Computed values

B2GP-PLYP-D3(BJ)//ωB97X-D3(BJ) run on gaseous SiH3(iPr-amd), name: (N,N'-diisopropylacetamidinato)silane (remark: not checked against measurements; the ion is at best metastable; a dipole-bound anion wouldn't show in this basis) finished: adiabatic EA = -0.82 eV
harmonic transition-state theory on r2SCAN+rVV10//rev-vdW-DF2 run on splitting of surface-bound Zn(C₂H₅) into one zinc adatom and adsorbed C₂H₅ on the (0001) face of cobalt (remark: the same calculation in rev-vdW-DF2 missed its lab check on barriers) finished: log10(k_1/s⁻¹), forward step, T = 200 °C = 3.5, log10(k_1/s⁻¹), forward step, T = 300 °C = 5.0, log10(k_1/s⁻¹), forward step, T = 400 °C = 6.0, 300 °C reverse rate constant per site at unit coverages, log10(k/s⁻¹) = 4.6
r2SCAN-D4//PBE0-D3(BJ) run on gas-phase reaction BCl2(OtBu) → BCl2 + OtBu (remark: not checked against measurements) finished: enthalpy of bond dissociation at 298 K = 528.8 kJ mol⁻¹
r2SCAN+rVV10 on rescaled r2SCAN geometries run on Ta2N (P-31m), interstitial H, under 1 bar of H2, if no compound forms (remark: not checked against measurements) finished: log₁₀ c_eq (dissolved H atoms per host atom, T = 100 °C) = -6.7, log₁₀ c_eq (dissolved H atoms per host atom, T = 400 °C) = -5.3, log₁₀ c_eq (dissolved H atoms per host atom, T = 800 °C) = -4.6
transition-state theory on HSE06-D3(BJ)//r2SCAN+rVV10 run on otherwise clean Si(001)-(2×1) surface, reaction SnH2* → Sn* + H2(g) (elimination from an adsorbed fragment; the group's H leaves with one of its own H atoms) bridging neighbouring atoms of two dimers in one row (Si and Si), lateral cell area of 2.36 nm² (remark: not checked against measurements; a state with two lone dangling bonds may have a lower, spin-polarized form) finished: log k (base 10, s⁻¹), 400 °C = 1.0, log k (base 10, s⁻¹), 600 °C = 3.9, log k (base 10, s⁻¹), 800 °C = 5.8, log k (base 10, s⁻¹), 1000 °C = 7.0
ωB97M-V//r2SCAN+rVV10 run on SiMe3(NMe2) adsorbed on hydroxylated monoclinic HfO2(001), with 7.6 bridging OH per nm², 0.95 intact molecules per nm² (remark: not checked against measurements) finished: adsorption energy (negative if bound) = -0.97 eV
PBEsol on HSE06 geometries run on InGaZnO₄ (No. 10), native Ga interstitial, Ga and Zn ordered in rows, charge +2, spin 1/2, about Cs symmetry, nucleus: O with 2 Ga at 1.93 to 2.03 Å and 2 In at 2.27 Å, 3.07 Å from the atom with the most spin (remark: this charge is never the stable one) finished: ¹⁷O isotropic hyperfine coupling constant = -66.7 MHz, uniaxial hyperfine constant b of the oxygen-17 nucleus (A∥ = a + 2b) = -7.24 MHz, ¹⁷O quadrupolar coupling constant C_Q = -2.03 MHz, local spin population from Voronoi analysis = 0.056 electrons
RPBE + Boltzmann transport with electron-phonon scattering run on LaNi (No. 63), b > c > a (remark: the same calculation in r2SCAN missed its lab check) finished: ρ_ph along the a axis at 295 K = 31.2 μΩ-cm, phonon-limited electrical resistivity along b at 295 K = 61.6 μΩ-cm, phonon-limited electrical resistivity along c at 295 K = 24.5 μΩ-cm, phonon-limited resistivity 3/Tr(σ) at 295 K = 33.7 μΩ-cm, electron mean free path λ at 295 K, from the ρλ product and the phonon-limited resistivity = 3.61 nm